First-principles data

When Ta2NbCN2 (space group Amm2) is calculated with PBE, the Ta3CN2–Nb3CN2 mixing energy (Amm2 endmembers as reference) is -12.29 meV per atom.